First-principles data

| Crystal | Symmetry | Functional | Energy of formation [eV/atom] |
|---|---|---|---|
| LiCr2Te4 | Fd-3m | DFT-PBE | -0.4 |